| crystal | case | functional | remark | result |
|---|---|---|---|---|
| the reaction Cu(P(CH3)3)(acac)* → Cu(P(CH3)3)* + acac* on Al/Cu-terminated η2-CuAl(001) (axes b < c < a) | acac: acetylacetonate | optB88-vdW//rev-vdW-DF2 | this method puts whole depositions too far uphill | reaction energy (each species adsorbed separately) -0.61 eV |
| reaction H2O2* → 2 OH* on Rh(111) precovered with 1.9 (MeCp) per nm² | slab area 1.57 × 10⁻¹⁴ cm² per cell | r2SCAN+rVV10//rev-vdW-DF2 | not checked against measurements; the slab's lower magnetic state isn't used | reaction energy (each species adsorbed separately) -3.08 eV |
| Hf(NH2)F3* → Hf(NH)F3* + H* on Hf/N-terminated HfN(100) | - | optB88-vdW//rev-vdW-DF2 | this method puts whole depositions too far uphill | reaction energy (each species adsorbed separately) -0.50 eV |
| the reaction CH2* → CH* + H* on Al/Cu-terminated θ-CuAl2(101) | - | RPBE//rev-vdW-DF2 | not checked against measurements | reaction energy (each species adsorbed separately) 0.43 eV |
| reaction Rh(Cp)* → Rh(cyclo[CCHCHCHCH])* + H* on Al/Rh-terminated RhAl(110) precovered with 4.9 AlCl per nm² | slab area 1.01 × 10⁻¹⁴ cm² per cell | RPBE//rev-vdW-DF2 | this method puts whole depositions too far uphill; an adsorbed state may be short-lived | reaction energy (each species adsorbed separately) 1.11 eV |
| hydroxylated α-Al2O3(0001), with 15.3 bridging OH per nm² | reaction O-H* + CoCp(CO)2 → O-Co(CO)2* + CpH (first ligand exchange), 1.37 nm² cell | RPBE//r2SCAN+rVV10 | not checked against measurements; other bonds change too | reaction energy (from the separated reactants to the separated products) 1.15 eV |
| CHCN* dissociation into CH* and CN* on the Al/Ru-terminated RuAl(110) surface | - | RPBE//rev-vdW-DF2 | not checked against measurements | reaction energy (each species adsorbed separately) -0.83 eV |
| elementary step Si3H8* + I* → SiH3SiH2SiH2* + HI* on hexagonal MoSi2(10-11) with Si termination | - | optB88-vdW//rev-vdW-DF2 | not checked against measurements; the surface itself rearranges; a bond is so stretched that an adsorbate may be little more than its pieces | reaction energy (each species adsorbed separately) 0.68 eV |
| GaN(0001) with 3 F per 4 outermost Ga atoms | etch step *GaF2 + HCl(g) → *GaF2-Cl + H (on 1 N), where Cl is shared with Ga and Ga (HCl splitting its H-Cl bond), periodic surface cell, 1.05 nm² in area | r2SCAN+rVV10 | not checked against measurements; other bonds change too; the polar slab has an unscreened field | reaction energy (from the separated reactants to the product) -1.02 eV |
| CHCHCHCHCHCH* + O* -> CHCHCHCHCCH* + OH* on W (110) | - | r2SCAN+rVV10//rev-vdW-DF2 | not checked against measurements | reaction energy (each species adsorbed separately) 0.32 eV |
| SiCl4* dissociation to SiCl3* + Cl* at the (111) surface of nickel | - | RPBE//rev-vdW-DF2 | not checked against measurements | reaction energy (each species adsorbed separately) -0.75 eV |
| reaction Al(N(CH3)2)(acac)* → Al(acac)* + N(CH3)2* on Al-terminated NiAl(100) | acac: acetylacetonate | rev-vdW-DF2 | this method puts whole depositions too far uphill | reaction energy (each species adsorbed separately) 0.22 eV |
| amorphous Y2Si2O7 | reaction Si-O + HF → Si-F + H-O of one molecule with one Si-O bond, at one 1.64 Å bond picked as typical, with the attacked Si bonded to 4 O, and the leaving O to 2 Si at an angle of 134° to the bond | r2SCAN+rVV10 | this method missed its lab check on reaction energies; a learned potential made the glass; the search is unsure in glasses with a metal | reaction energy (from the free gas and the empty glass, negative if favourable) 0.52 eV |
| the reaction SiClI2* → SiI2* + Cl* on Ni/Si-terminated NiSi(010) (axes b < a < c) | - | rev-vdW-DF2 | not checked against measurements | reaction energy (each species adsorbed separately) -0.81 eV |
| decomposition of NH2* to NH* and H* on the Sc/Si-terminated (010) surface of ScSi indexed with c < a < b | - | RPBE//rev-vdW-DF2 | not checked against measurements | reaction energy (each species adsorbed separately) 0.70 eV |
| cleavage of CO2* into CO* and O* on CsCl-structured RuSi(110) with Ru/Si termination and 12.3 preadsorbed O per nm² | slab area 0.97 × 10⁻¹⁴ cm² per cell | r2SCAN+rVV10//rev-vdW-DF2 | not checked against measurements; the surface itself rearranges; the layer rearranges into a lower form than its reference; the layer rearranges into a higher form than its reference, and a lower one may exist; the layer has a lower arrangement that the search missed; the search may have missed a lower arrangement of the layer; may include a further rebuilding of the surface | reaction energy (each species adsorbed separately) -0.63 eV |
| Ta(110) with 3.3×10¹⁴ cm⁻² F adsorbed on the terrace | etch step *TaOF + *F → TaOF2(g) (the Ta is an adatom, and takes F from the terrace), periodic surface cell, 1.23 nm² in area | r2SCAN+rVV10 | not checked against measurements; the open-shell product is less sure | reaction energy (to the separated products) 5.26 eV; desorption energy of the gaseous product (from its lowest adsorbed form found) 4.92 eV |
| the reaction SiH3SiH* → SiH3* + SiH* on Si-terminated HfSi(210) (axes b < c < a) | - | rev-vdW-DF2 | not checked against measurements; an adsorbate has partly split | reaction energy (each species adsorbed separately) 0.08 eV |
| bare (0001) face of hexagonal-phase La2O3 | etch step HCl(g) → Cl (on 2 La) + H (on 1 O), with the surface's La-O formed (HCl splitting its H-Cl bond, starting over La and O), simulation box with 1.20 nm² in-plane area | rev-vdW-DF2//r2SCAN+rVV10 | not checked against measurements | reaction energy (from the separated reactants to the product) -1.70 eV |
| fluorinated bixbyite Y2O3(111), with 3.1 F per nm² | ligand transfer F* + Al(CH3)3 → CH3* + AlF(CH3)2, which hands CH3 to a top Y atom (originally bonded to 3 O and 3 F), 1.94 nm² cell | ωB97M-V//r2SCAN+rVV10 | not checked against measurements | reaction energy (from the separated reactants to the separated products) 0.86 eV; reaction energy (from the separated reactants to the adsorbed products, before desorption) -2.05 eV; desorption energy of the gaseous product 2.92 eV |
| the reaction HCOOH* → COOH* + H* on Ru(10-15) precovered with 1.2 chd per nm² | 1.69 nm² cell, chd: 1,3-cyclohexadiene | RPBE//rev-vdW-DF2 | not checked against measurements | reaction energy (each species adsorbed separately) -0.76 eV |
| dissociation of adsorbed CH3OH into adsorbed CH3 and adsorbed OH on Mo(321) bearing 1.8 acetylacetonate ligands per nm² | 1.67 nm² cell, acac: acetylacetonate | rev-vdW-DF2 | not checked against measurements; the layer has a lower arrangement that the search missed | reaction energy (each species adsorbed separately) -2.21 eV |
| AlHF2* dissociation to AlF2* + H* at the (111) surface of platinum | - | r2SCAN+rVV10//rev-vdW-DF2 | this method puts whole depositions too far uphill | reaction energy (each species adsorbed separately) -1.82 eV |
| bare rutile SnO2(110) | etch step *OH + *OH → *O + H2O(g) (H2O forming from OH and a neighbouring OH; once the site has reacted with 2 HF), 1.29 nm² cell | r2SCAN+rVV10 | not checked against measurements; sensitive to the slab's thickness; the initial surface may have a lower form | reaction energy (to the separated products) 3.75 eV; reaction energy (to the adsorbed products, before desorption) 1.52 eV |